Calculated properties

compound	space group	system	theory	remark	surface energy σ [J/m^2]
Y₂Ba₂Ge₂O	I4/mmm	(1 0 0) facet, 4.6 Å film	r2SCAN meta-GGA	-	0.82
RuCoNi2	R-3m	(10-10) surface, 5.9 Å film	HSE06 hybrid DFT	doubtful: it includes the strain energy of another functional's geometry	1.72